{"compound": "CaIn6Bi2", "space_group": "C2/m", "method": "r²SCAN+rVV10", "band centre from the Fermi level (filled shells, Bi 6p) [eV]": -2.41}
{"compound": "BaYbPBr", "space_group": "R3m, #160", "method": "r²SCAN+rVV10", "band centre from the Fermi level (filled shells, P 3p) [eV]": -2.22, "electrons per atom (filled shells, Br 4p)": 5.5, "band centre from the Fermi level (filled shells, Br 4p) [eV]": -5.88}
{"compound": "Hf3TiC2Se2", "space_group": "P3m1, #156", "method": "r2SCAN meta-GGA", "band centre from the Fermi level (filled shells, Se 4p) [eV]": -4.93}
{"compound": "In3Sn2Bi2", "space_group": "Immm, #71", "method": "r²SCAN+rVV10", "band centre from the Fermi level (filled shells, Sn 5p) [eV]": -3.05, "electrons per atom (filled shells, Bi 6s)": 1.8, "band centre from the Fermi level (filled shells, Bi 6s) [eV]": -10.78, "electrons per atom (filled shells, Bi 6p)": 3.0, "band centre from the Fermi level (filled shells, Bi 6p) [eV]": -3.02}
{"compound": "Y4BiTe2Se", "space_group": "P2/m, #10", "method": "r²SCAN+rVV10", "band centre from the Fermi level (filled shells, Te 5s) [eV]": -12.75, "electrons per atom (filled shells, Te 5p)": 4.6, "band centre from the Fermi level (filled shells, Te 5p) [eV]": -4.40, "electrons per atom (filled shells, Se 4p)": 4.6, "band centre from the Fermi level (filled shells, Se 4p) [eV]": -5.28}
{"compound": "Nb2CTeSe", "space_group": "P3m1", "method": "r²SCAN+rVV10", "band centre from the Fermi level (filled shells, Te 5p) [eV]": -3.34, "electrons per atom (filled shells, Se 4p)": 4.3, "band centre from the Fermi level (filled shells, Se 4p) [eV]": -3.27}
{"compound": "Ca4LaTe5", "space_group": "I4/mmm, #139", "method": "r²SCAN+rVV10", "band centre from the Fermi level (filled shells, Te 5p) [eV]": -3.66}
{"compound": "CsMnUS3", "space_group": "Cmcm, #63", "method": "r²SCAN+rVV10", "band centre from the Fermi level (filled shells, U 5f) [eV]": -0.88, "electrons per atom (filled shells, S 3p)": 4.7, "band centre from the Fermi level (filled shells, S 3p) [eV]": -3.94}
{"compound": "La8Sb3Te4S", "space_group": "R-3m, #166", "method": "r²SCAN+rVV10", "band centre from the Fermi level (filled shells, Sb 5p) [eV]": -2.47, "electrons per atom (filled shells, Te 5s)": 1.6, "band centre from the Fermi level (filled shells, Te 5s) [eV]": -12.05, "electrons per atom (filled shells, Te 5p)": 4.4, "band centre from the Fermi level (filled shells, Te 5p) [eV]": -3.80, "electrons per atom (filled shells, S 3p)": 4.6}
{"compound": "Ga2GeSb", "space_group": "I-42d, #122", "method": "r²SCAN+rVV10", "band centre from the Fermi level (filled shells, Ge 4p) [eV]": -2.43, "electrons per atom (filled shells, Sb 5s)": 1.4, "band centre from the Fermi level (filled shells, Sb 5s) [eV]": -9.06, "electrons per atom (filled shells, Sb 5p)": 3.2, "band centre from the Fermi level (filled shells, Sb 5p) [eV]": -2.46}
{"compound": "La3FeC3", "space_group": "Cmcm, #63", "method": "r2SCAN meta-GGA", "band centre from the Fermi level (filled shells, C 2p) [eV]": -2.58}
{"compound": "BaPdNpTe3", "space_group": "P21/m, #11", "method": "r²SCAN+rVV10", "band centre from the Fermi level (filled shells, Np 5f) [eV]": -0.82, "electrons per atom (filled shells, Te 5s)": 1.7, "band centre from the Fermi level (filled shells, Te 5s) [eV]": -11.00, "electrons per atom (filled shells, Te 5p)": 4.7, "band centre from the Fermi level (filled shells, Te 5p) [eV]": -2.66}
{"compound": "Sc4Nb2Ga3C3", "space_group": "C2/c, #15", "method": "r2SCAN meta-GGA", "band centre from the Fermi level (filled shells, Ga 4p) [eV]": -2.20, "electrons per atom (filled shells, C 2p)": 3.3, "band centre from the Fermi level (filled shells, C 2p) [eV]": -3.05}
{"compound": "MnGaCr2Te6", "space_group": "R3, #146", "method": "r²SCAN+rVV10", "band centre from the Fermi level (filled shells, Cr 3d) [eV]": -2.37, "electrons per atom (filled shells, Te 5s)": 1.8, "band centre from the Fermi level (filled shells, Te 5s) [eV]": -11.42, "electrons per atom (filled shells, Te 5p)": 4.4, "band centre from the Fermi level (filled shells, Te 5p) [eV]": -2.95}
{"compound": "In4CrCl7", "space_group": "C2/m, #12", "method": "r²SCAN+U+rVV10", "band centre from the Fermi level (filled shells, Cl 3p) [eV]": -4.10}
{"compound": "Ba2SbSe3", "space_group": "Immm, #71", "method": "r²SCAN+rVV10", "band centre from the Fermi level (filled shells, Se 4p) [eV]": -2.37}
{"compound": "Na2AgUSe4", "space_group": "P2/m, #10", "method": "r²SCAN+rVV10", "band centre from the Fermi level (filled shells, Se 4p) [eV]": -2.45}
{"compound": "Lu2CTe", "space_group": "P63/mmc", "method": "r2SCAN meta-GGA", "band centre from the Fermi level (filled shells, Te 5s) [eV]": -11.78, "electrons per atom (filled shells, Te 5p)": 4.5, "band centre from the Fermi level (filled shells, Te 5p) [eV]": -3.34}
{"compound": "CuGa3Cr8Se16", "space_group": "P-4m2, #115", "method": "r2SCAN meta-GGA", "band centre from the Fermi level (filled shells, Cr 3d) [eV]": -3.02, "electrons per atom (filled shells, Se 4p)": 4.6, "band centre from the Fermi level (filled shells, Se 4p) [eV]": -4.02}
{"compound": "Y8GeAs3Te4", "space_group": "R-3m, #166", "method": "r²SCAN+rVV10", "band centre from the Fermi level (filled shells, Te 5p) [eV]": -4.11}
{"compound": "AgNb2Se2S4", "space_group": "C2/m", "method": "r²SCAN+rVV10", "band centre from the Fermi level (filled shells, S 3p) [eV]": -3.37}
{"compound": "CuSbTe3", "space_group": "P21/m", "method": "r²SCAN+rVV10", "band centre from the Fermi level (filled shells, Te 5s) [eV]": -11.46, "electrons per atom (filled shells, Te 5p)": 4.3, "band centre from the Fermi level (filled shells, Te 5p) [eV]": -3.08}
{"compound": "CeSBr3", "space_group": "C2/m, #12", "method": "r²SCAN+U", "band centre from the Fermi level (filled shells, Br 4p) [eV]": -1.84}
{"compound": "Sc4Nb2C3Bi3", "space_group": "C2/c, #15", "method": "r2SCAN meta-GGA", "band centre from the Fermi level (filled shells, Bi 6s) [eV]": -11.66, "electrons per atom (filled shells, Bi 6p)": 3.5, "band centre from the Fermi level (filled shells, Bi 6p) [eV]": -3.52}